gaseous Ga(OCH3)3 was studied in HSE06-D3(BJ)//r2SCAN+rVV10 (remark: only r2SCAN+rVV10 has a lab check's verdict), where its association energy of two monomers per dimer, negative if bound equals -2.07 eV.